DFT results

| formula | symmetry | system | theory | remark | result |
|---|---|---|---|---|---|
| CaCd3Se2Te2 | P3m1 | - | DFT (PBEsol) | - | direction-averaged hole mass mh (harmonic mean) 0.396 m0 |
| Na2AgTlF6 | R3 | -1% biaxial strain in the (11-20) plane | DFT-LDA | doubtful | direction-averaged hole mass mh (harmonic mean) 9.107 m0 |
| K2ZrTiO6 | Cm | +0.8% uniaxial strain along [100] | r2SCAN+rVV10 | doubtful | direction-averaged hole mass mh (harmonic mean) 4.661 m0 |
| Sr3Ca3HfO8 | C2/m, no. 12 | -1% axial strain in the [001] direction | DFT (PBEsol) | doubtful | direction-averaged hole mass mh (harmonic mean) 1.135 m0 |
| AlO | Imm2, no. 44 | (010) plane strained biaxially by -2% | LAK | - | direction-averaged hole mass mh (harmonic mean) 1.341 m0; E_strain 10.24 meV/atom; average in-plane normal stress (+ tensile, − compressive) -5.393 GPa |
| MgPbZn2Se4 | I-42m | - | BEEF-vdW | - | direction-averaged hole mass mh (harmonic mean) 0.818 m0 |
| B2 BaO | - | - | DFT-LDA | - | direction-averaged hole mass mh (harmonic mean) 0.827 m0 |
| ordered Ga0.2Al0.8As0.8Sb0.2 | Imm2, no. 44 | (001) plane strained biaxially by +0.75% | DFT (PBEsol) | - | direction-averaged hole mass mh (harmonic mean) 0.203 m0; E_strain 0.811 meV/atom; average in-plane normal stress (+ tensile, − compressive) 0.743 GPa |
| NaAc2FeO6 | Fm-3m, no. 225 | - | DFT (PBEsol) | not the ground state; doubtful | direction-averaged hole mass mh (harmonic mean) 3.050 m0 |
| ordered Cu2CdSi0.5Ge0.5S4 | Amm2, no. 38 | in the unit cell of Cu4Zn2SiGeS8 | DFT (PBEsol) | - | direction-averaged hole mass mh (harmonic mean) 0.398 m0 |
| UCdO4 | R-3m | +4.5% biaxial strain in the (0001) plane | DFT (PBEsol) | - | direction-averaged hole mass mh (harmonic mean) 1.994 m0; E_strain 27.34 meV/atom; average in-plane normal stress (+ tensile, − compressive) 7.122 GPa |
| Ga2STe2 | Imm2, no. 44 | (100) plane strained biaxially by -1.5% | DFT (PBEsol) | doubtful: two programs disagree under PBEsol | direction-averaged hole mass mh (harmonic mean) 0.235 m0 |
| ScHOSe | P2_1/m, no. 11 | in the unit cell of LuHOSe | EV93 | - | direction-averaged hole mass mh (harmonic mean) 0.786 m0 |
| C26H18N4Ni | Cmc2_1, no. 36 | at 6 GPa | rVV10 | doubtful: the cell isn't fully relaxed | direction-averaged hole mass mh (harmonic mean) 2.006 m0 |
| BaHTeI | P6_3mc, no. 186 | - | MS-B86bl | - | direction-averaged hole mass mh (harmonic mean) 1.402 m0 |
| Ag3LaGa2O6 | C2/m, no. 12 | +2% axial strain in the [100] direction | r2SCAN meta-GGA | - | direction-averaged hole mass mh (harmonic mean) 1.365 m0; E_strain 2.538 meV/atom; uniaxial stress (tension positive) 2.906 GPa |
| C18H8B2N4O4 | P-1, no. 2 | at 2 GPa | HSE06+D3(BJ) | doubtful | direction-averaged hole mass mh (harmonic mean) 0.958 m0 |
| layered hexagonal MgMoN2 | - | (0001) plane strained biaxially by +1.5% | DFT (PBEsol) | - | direction-averaged hole mass mh (harmonic mean) 0.388 m0; E_strain 8.868 meV/atom; average in-plane normal stress (+ tensile, − compressive) 9.893 GPa |
| hexagonal La2O3 | P-3m1, no. 164 | +2% axial strain in the [11-20] direction | BLYP | doubtful | direction-averaged hole mass mh (harmonic mean) 1.558 m0 |
| orthorhombic antiperovskite Sr3SiO | - | (001) plane strained biaxially by -1.2% | DFT (PBEsol) | doubtful: the gap is so narrow that the bands may be inverted | direction-averaged hole mass mh (harmonic mean) 0.113 m0 |
| Zn3STe2 | P3m1, no. 156 | -0.5% axial strain in the [1-100] direction | AK13 | - | direction-averaged hole mass mh (harmonic mean) 0.435 m0 |
| InTlF6 | R-3, no. 148 | in the unit cell of InRhF6 | DFT (PBEsol) | doubtful | direction-averaged hole mass mh (harmonic mean) 1.851 m0 |
| CO2 | P4_2/mnm, no. 136 | - | LAK | doubtful | direction-averaged hole mass mh (harmonic mean) 2.948 m0 |
| LiZnSeH | R-3m, no. 166 | - | r2SCAN meta-GGA | - | direction-averaged hole mass mh (harmonic mean) 0.543 m0 |
| YAlCl6 | C2, no. 5 | - | vdW-DF-C09 | doubtful | direction-averaged hole mass mh (harmonic mean) 1.931 m0 |
| BaLiBi | P6_3/mmc, no. 194 | - | r2SCAN meta-GGA | - | direction-averaged hole mass mh (harmonic mean) 0.194 m0; G_VRH 23.28 GPa; VRH-averaged elastic modulus E 55.12 GPa; C11 64.95 GPa; C12 11.09 GPa |
| Mg2AgBr5 | Cmcm, no. 63 | - | r2SCAN meta-GGA | doubtful | direction-averaged hole mass mh (harmonic mean) 1.392 m0 |
| YAlB2O6 | R-3, no. 148 | - | PBEsol+SOC | doubtful | direction-averaged hole mass mh (harmonic mean) 1.328 m0 |
| C24H16F4I2N2 | P-1, no. 2 | - | rVV10 | doubtful | direction-averaged hole mass mh (harmonic mean) 3.191 m0 |
| Na3TaF8 | C2/c, no. 15 | (100) plane strained biaxially by +2% | r2SCAN meta-GGA | doubtful | direction-averaged hole mass mh (harmonic mean) 9.179 m0 |
| ordered Ba0.5Sr0.5Bi2O6 | C2/m, no. 12 | (001) plane strained biaxially by +0.8% | DFT (PBEsol) | doubtful | direction-averaged hole mass mh (harmonic mean) 3.941 m0 |
| LiF2H | R-3m | - | DFT-LDA | - | direction-averaged hole mass mh (harmonic mean) 3.517 m0 |